DFT results

[r²SCAN+rVV10] SnCPH3O3 (2L): separation energy per unit area = 0.196 J/m2, tangential stiffness = 12.8 GPa/nm, vertical separation Δz from the lower layer's top atom to the upper layer's bottom atom = 0.839 Å
[r²SCAN+rVV10] Co(0001) on PtCoO2(11−20) (delafossite structure): interface separation energy = 2.82 J/m2, work of adhesion W_ad (at most 2γ_metal) = 2.82 J/m2, wetting angle = 84 °, interlayer distance at the interface = 1.87 Å
[r²SCAN+rVV10] P-3m1 HfS2(0001) on P-3m1 Pr2O2Se(0001): work of separation per unit area = 0.38 J/m2, shortest nearest-neighbour distance across the interface = 3.02 Å, interfacial dipole energy = 0.73 eV
[r²SCAN+rVV10] antifluorite K2S(111)/orthorhombic PbCl2(001): work of separation per unit area = 0.42 J/m2, shortest nearest-neighbour distance across the interface = 2.63 Å, interfacial dipole energy = -1.76 eV
[r²SCAN+rVV10] trigonal HfS2(0001)/hexagonal ZnS(10-10) [4H polytype]: work of separation per unit area = 0.29 J/m2, shortest nearest-neighbour distance across the interface = 2.61 Å, interfacial dipole energy = -0.66 eV
[r²SCAN+rVV10] Ir(111) on TiO2(001) (anatase structure) (remark: this method failed a lab check: a work of adhesion's change between two substrates): interface separation energy = 1.27 J/m2, work of adhesion W_ad (at most 2γ_metal) = 1.27 J/m2, wetting angle = 124 °
[r²SCAN+rVV10] Cmcm Fe3Al2Si4(001) on P-3m1 La2O3(0001) (remark: this method failed a lab check: work of separation): work of separation per unit area = 1.80 J/m2
[r²SCAN+rVV10] Pbca ZnSb(010) on I41/amd BaCu2O2(112): work of separation per unit area = 1.41 J/m2, shortest nearest-neighbour distance across the interface = 1.93 Å, interfacial dipole energy = 0.47 eV
[r²SCAN+rVV10] double perovskite Ca3WO6(10-1)/tetragonal AlInAs2(112) [zincblende (110)]: work of separation per unit area = 1.59 J/m2, shortest nearest-neighbour distance across the interface = 1.76 Å, interfacial dipole energy = -1.39 eV
[r²SCAN+rVV10] tetragonal PbTiO3(100)/tetragonal KrF2(101): work of separation per unit area = 0.99 J/m2, shortest nearest-neighbour distance across the interface = 1.78 Å, interfacial dipole energy = -2.41 eV
[r²SCAN+rVV10] F-43m GaAs(110) on Fm-3m CrN(100): work of separation per unit area = 0.72 J/m2, shortest nearest-neighbour distance across the interface = 2.54 Å, interfacial dipole energy = 0.54 eV
[r²SCAN+rVV10] orthorhombic InBr(010)/tetragonal SrTiN2(001): work of separation per unit area = 0.49 J/m2, shortest nearest-neighbour distance across the interface = 2.27 Å, interfacial dipole energy = 0.91 eV
[r²SCAN+rVV10] Pmc21 ScAlN2(010) [wurtzite (10-10)] on Immm Rb2PtS2(001): work of separation per unit area = 0.57 J/m2, shortest nearest-neighbour distance across the interface = 2.83 Å, interfacial dipole energy = 1.77 eV
[r²SCAN+rVV10] Mo(110) in contact with fluorite-type CeO2(111) (remark: this method failed a lab check: a work of adhesion's change between two substrates): interface separation energy = 2.50 J/m2, work of adhesion W_ad (at most 2γ_metal) = 2.50 J/m2, wetting angle = 105 °
[r²SCAN+rVV10] Pm-3m RuAl(100) on Pnma Sb2Se3(100) (remark: this method failed a lab check: work of separation): work of separation per unit area = 3.46 J/m2
[r²SCAN+rVV10] monoclinic MoTe2(001)/hexagonal WS2(0001) (remark: this method failed a lab check: work of separation): work of separation per unit area = 0.29 J/m2
[r²SCAN+rVV10] A15 W(100)/H-phase Ti2AlN(0001): work of separation per unit area = 5.62 J/m2, shortest nearest-neighbour distance across the interface = 2.70 Å, work function of the film minus that of the substrate = 0.23 eV
[r²SCAN+rVV10] Ti(0001) on TaN-ended TaN(11−21) (ε-TaN structure) (remark: this method failed its lab check): interface separation energy = 4.34 J/m2, work of adhesion W_ad (at most 2γ_metal) = 4.34 J/m2, wetting angle = 36 °
[r²SCAN+rVV10] 4H SiC(10-10)/orthorhombic Cu3AsS4(110): work of separation per unit area = 2.07 J/m2, shortest nearest-neighbour distance across the interface = 1.84 Å, interfacial dipole energy = 0.01 eV
[r²SCAN+rVV10] α-Co2Si(101)/rhombohedral Bi2Te3(0001) (remark: this method failed a lab check: work of separation): work of separation per unit area = 1.71 J/m2
[r²SCAN+rVV10] Au(111) in contact with Sr-terminated orthorhombic perovskite-type SrHfO3(101) (remark: this method failed a lab check: a work of adhesion's change between two substrates): interface separation energy = 0.84 J/m2, work of adhesion W_ad (at most 2γ_metal) = 0.84 J/m2, wetting angle = 108 °
[r²SCAN+rVV10] Bi(0001) in contact with pseudobrookite-type Ta3N5(110) (remark: this method failed its lab check): interface separation energy = 0.48 J/m2, work of adhesion W_ad (at most 2γ_metal) = 0.48 J/m2
[r²SCAN+rVV10] P63/mmc Be(0001) on P-3m1 Ge2Sb2Te5(0001) (remark: this method failed a lab check: work of separation): work of separation per unit area = 0.40 J/m2
[r²SCAN+rVV10] cubic BaSnO3(110)/rhombohedral BaTiF6(01-12): work of separation per unit area = 1.59 J/m2, shortest nearest-neighbour distance across the interface = 1.74 Å, interfacial dipole energy = 0.78 eV
[r²SCAN+rVV10] Pd(111) on HfO2(110) (polar orthorhombic hafnia structure) (remark: this method failed a lab check: a work of adhesion's change between two substrates): interface separation energy = 1.68 J/m2, work of adhesion W_ad (at most 2γ_metal) = 1.68 J/m2, wetting angle = 96 °
[r²SCAN+rVV10] Pb(001) in contact with α-MoB-type WB(110): interface separation energy = 1.42 J/m2, work of adhesion W_ad (at most 2γ_metal) = 0.93 J/m2, wetting angle = 0 °, interlayer distance at the interface = 2.18 Å
[r²SCAN+rVV10] tetragonal Ba2SnO4(001)/cubic MgSe(100): work of separation per unit area = 0.62 J/m2, shortest nearest-neighbour distance across the interface = 1.94 Å, interfacial dipole energy = -2.36 eV
[r²SCAN+rVV10] I4/mcm Zr2Ni(101) on P3121 Te(10-10) (remark: this method failed a lab check: work of separation): work of separation per unit area = 3.21 J/m2
[r²SCAN+rVV10] Cu(111) on TaB(111) (CrB structure): interface separation energy = 3.77 J/m2, work of adhesion W_ad (at most 2γ_metal) = 3.71 J/m2, wetting angle = 0 °, interlayer distance at the interface = 1.70 Å
[r²SCAN+rVV10] monoclinic Ni3Sn4(001)/tetragonal BaNb4O6(001): work of separation per unit area = 1.24 J/m2, shortest nearest-neighbour distance across the interface = 2.03 Å, work function of the film minus that of the substrate = 1.25 eV
[r²SCAN+rVV10] trigonal MgBr2(0001)/trigonal Te(10-10): work of separation per unit area = 0.16 J/m2, shortest nearest-neighbour distance across the interface = 3.63 Å, interfacial dipole energy = -0.08 eV
[r²SCAN+rVV10] anti-K2NiF4-type Ca4P2O(001)/hexagonal MoS2(0001): work of separation per unit area = 0.55 J/m2, shortest nearest-neighbour distance across the interface = 2.86 Å, interfacial dipole energy = -1.14 eV